Computed values

Compound & System & Method & Remark & Quadrupole coupling C_Q of ¹⁷O [MHz] \\
\hline
amorphous gallium-zinc oxide (5:1 Ga:Zn) & O atom (bonded to 3 Ga and 1 Zn; to 3 Ga without the defect; 3.56 Å from the defect) at an O vacancy holding two H (charge +2; as one H on metal and a hydroxyl; the missing O was bonded to 3 Ga; nearest metals Ga at 1.8 Å, Ga at 1.8 Å, Ga at 2.5 Å, Ga at 3.3 Å and Ga at 3.4 Å) & HSE06 on r2SCAN geometries & such values missed their lab check; a learned potential made the glass & 3.04 \\